When Hf(OEt)4 adsorbed on dried amorphous SiO2, with strained, exposed Si and 1.4 free OH per nm² (coverage 0.34 per nm², intact) is calculated with RPBE-D3//r2SCAN+rVV10 (remark: the same calculation in r2SCAN+rVV10 missed its lab check; one small patch, and a learned potential made the glass; counts from the monomer, though the vapour can be largely dimers; the surface is metastable, as it has a lower form; at best metastable, as a reacted form is lower in r2SCAN+rVV10), the adsorption energy (negative if bound) is -2.75 eV.

We ran r2SCAN+rVV10 on MeNH2 adsorbed on bare Si(100), with buckled dimers (p(2×2)) (coverage 0.85 per nm², intact) (remark: this method missed its lab check) and found that its adsorption energy (negative if bound) is -1.92 eV.

We ran RPBE-D3//r2SCAN+rVV10 on Me2O adsorbed on hydroxylated α-Al2O3(0001), with 15.3 bridging OH per nm² (coverage 0.73 per nm², intact) (remark: not checked against measurements) and found that its adsorption energy (negative if bound) is -0.50 eV.